Calculated properties

amorphous Ga-Zn mixed oxide with a molar Ga-to-Zn ratio of 1:1, Zn atom (neighbours O at 1.90, 2.05 and 2.09 Å; nearest metal Zn at 2.65 Å; 1.9 Å from the defect) at an O vacancy holding one H (charge 0; as H on metal; the missing O was bonded to 1 Ga and 3 Zn; nearest metals Zn at 1.8 Å, Ga at 1.9 Å, Zn at 1.9 Å, Zn at 2.0 Å and Zn at 3.7 Å) / HSE06 on r2SCAN geometries (remark: a learned potential made the glass; it may ionize in a larger cell; this form is never the stable one in HSE06) / local s spin magnetization inside the PAW sphere 0.087 electrons / l = 1 projected spin population in the atom's PAW augmentation sphere 0.060 electrons / atomic d spin population ρd within the PAW radius 0.007 electrons
amorphous mixed oxide of indium, gallium and zinc in the atomic proportions 1:1:2, Zn atom (neighbours O at 1.87, 1.99, 2.02 and 2.03 Å; nearest metal Zn at 2.95 Å; 4.84 Å from the defect) at an O vacancy with one H 3.1 Å away (charge 0; as H on metal; the missing O was bonded to 2 Ga and 1 Zn; the metals nearest to the vacant site are In at 1.9 Å, Zn at 2.2 Å, Ga at 2.7 Å, In at 3.0 Å and Ga at 3.1 Å) / DFT-r2SCAN (remark: a learned potential made the glass; it may ionize in a larger cell; this form is never the stable one in HSE06) / local s spin magnetization inside the PAW sphere 0.004 electrons / l = 1 projected spin population in the atom's PAW augmentation sphere 0.003 electrons / atomic d spin population ρd within the PAW radius 0.003 electrons
amorphous InGaZnO4 of low density (5.53 g/cm³), In atom (neighbours O at 2.09, 2.12, 2.13, 2.16 and 2.26 Å; H at 2.34 Å; nearest metal Ga at 3.02 Å; 2.34 Å from the defect) at an O vacancy holding one H (charge 0; as H on metal; the missing O was bonded to 2 In, 1 Ga and 1 Zn; nearest metals Ga at 1.8 Å, In at 2.0 Å, In at 2.5 Å, Zn at 2.6 Å and In at 3.2 Å) / DFT-r2SCAN (remark: a learned potential made the glass; this form is never the stable one in HSE06) / local s spin magnetization inside the PAW sphere 0.003 electrons / l = 1 projected spin population in the atom's PAW augmentation sphere 0.002 electrons / atomic d spin population ρd within the PAW radius 0.002 electrons
amorphous mixed oxide of indium, gallium and zinc in the atomic proportions 2:1:2, Ga atom (neighbours O at 1.83, 1.87 and 1.88 Å; H at 1.61 Å; nearest metal In at 3.01 Å; 1.61 Å from the defect) at an O vacancy holding one H (charge 0; as H on metal; the missing O was bonded to 2 Ga and 1 Zn; nearest metals Ga at 1.7 Å, Zn at 1.9 Å, Ga at 2.3 Å, Zn at 3.0 Å and In at 3.4 Å) / DFT-r2SCAN (remark: a learned potential made the glass; it may ionize in a larger cell; this form is never the stable one in HSE06) / local s spin magnetization inside the PAW sphere -0.001 electrons / l = 1 projected spin population in the atom's PAW augmentation sphere 0.005 electrons / atomic d spin population ρd within the PAW radius 0.007 electrons